bare Ti(0001), ordered monolayer of the amine C8H19N (R-NH2 → RNH2*, R = octyl), 4.49 molecules per nm², 1 per cell
functional: optB88-vdW on rev-vdW-DF2 geometries
remark: not checked against measurements; r2SCAN+rVV10's magnetism here may be an artefact; noisy by about 0.05 eV
work function of the bare surface: 4.58 eV

surface reaction CoF(ads) → Co(ads) + F(ads) on Co/Si-terminated CoSi2(110)
functional: harmonic transition-state theory on r2SCAN+rVV10//rev-vdW-DF2
remark: the same calculation in rev-vdW-DF2 missed its lab check on barriers
log10 of the forward rate coefficient in s⁻¹ at 200 °C: 3.3
log10 of the forward rate coefficient in s⁻¹ at 300 °C: 4.8
log10 of the forward rate coefficient in s⁻¹ at 400 °C: 5.9
log10 of the backward rate constant in site⁻¹ s⁻¹ at 300 °C and unit coverages: -12.4

hydroxylated m-ZrO2(-111) slab with 4.5 bridge-bonded OH per nm² of surface, O atom (bonded to C; one of 2 alike) of intact adsorbed tricarbonyl(1,3-cyclohexadiene)ruthenium, coverage 0.75 per nm²
functional: PBEsol ΔSCF on r2SCAN+rVV10 geometries
remark: its lab check passed, but had no case like this
O 1s core-level binding energy (CLBE, from the surface's pre-adsorption vacuum level, aligned to one measured peak): 538.80 eV
O 1s relative binding energy (substrate line set to zero): 3.97 eV

bare Al(111) substrate, ordered monolayer of the sulfonic acid C6H6O3S (R-SO3H → RSO3* + ½ H2, R = phenyl), 3.63 molecules per nm², 1 per cell
functional: rev-vdW-DF2
mean molecule–substrate bond count: 2 per molecule
mean molecule–substrate oxygen–aluminum bond distance: 1.96 Å

ferroelectric orthorhombic HfO2, defect pair of a substitutional magnesium impurity at the hafnium site and a substitutional nitrogen impurity at the oxygen site, charge +2, spin 1/2, on the O site with 3 Hf at a mean 2.10 Å, about C1 symmetry, nucleus: Mg with 6 O at 1.93 to 2.36 Å and 1 N at 2.29 Å, part of the defect, 2.29 Å from the atom with the most spin
functional: PBEsol on HSE06 geometries
remark: the electron may be partly the host's own
e²qQ/h for ²⁵Mg: 12.2 MHz
site spin magnetisation (Voronoi-cell integration): 0.007 electrons

[Pd(C2H7NO)2]2+ in water, square planar, singlet, ligand bound by 2 alcohol OH and 2 amine N, protonated at coordinated alcohol O ×2; ligand, in any protonation state: ethanolamine
functional: ωB97M-V/SMD//B3LYP-D4 with no outer waters
Wiberg bond index between Pd and the amine N of the ligand: 0.47
Wiberg bond order of the Pd–OH bond to the ligand's alcohol group: 0.25

the reaction Al(CH3CH(CH2)CH3)F* → AlF* + CH3CH(CH2)CH3* on Al-terminated NiAl(100)
functional: r2SCAN+rVV10//rev-vdW-DF2
remark: this method puts whole depositions too far uphill
ΔrE for separately adsorbed species: -0.34 eV

antipolar Hf0.5Zr0.5O2, orthorhombic, SG 61 (Pbca), clamped to the polar phase's (011) plane at +3% biaxial strain, in its own lowest orientation, one quasi-random Hf16Zr16O64 cell
functional: r2SCAN+rVV10
Q_Bader(Hf), mean: 2.73 e
Q_Bader(Zr), mean: 2.69 e
Q_Bader(O), mean: -1.36 e